Calculated properties

| Compound | Case | Method | Remark | Smallest-magnitude principal value of the ⁶⁷Zn hyperfine tensor [MHz] | Middle ⁶⁷Zn A-tensor principal value (ordered by magnitude) [MHz] | ⁶⁷Zn A-tensor principal value (largest by magnitude) [MHz] |
|---|---|---|---|---|---|---|
| wurtzite ZnO | Pb(Zn), charge +1, spin 1/2, about C3v symmetry, nucleus: Zn with 4 O at 1.95 to 2.01 Å, 3.31 Å from the atom with the most spin, mean of 3 alike | HSE06 hybrid DFT | the isotropic part lacks core polarization | -2.02 | -2.97 | -2.99 |